Formula  Symmetry  Theory  Remark  a [Å]
RaSrNiWO6  F-43m  DFT-r2SCAN  not the ground state  8.048